Simulation summary

With PBE, we obtain for monoclinic Cr2MnSrS6 (C2/m, #12) a formation enthalpy of -1.0 eV per atom.
With r²SCAN, we obtain for maricite sodium nickel orthophosphate (Pnma, #62) (element: Na) a calculated band gap after complete Na removal of 0.48 eV.
With HSE06, we obtain for Tl2HgZnF6 (R-3) a magnetization M of 0.0 μB per atom.
With r²SCAN, we obtain for trigonal Mg4Li2GeAs2 (P-3m1, #164) a formation enthalpy of -0.7 eV per atom.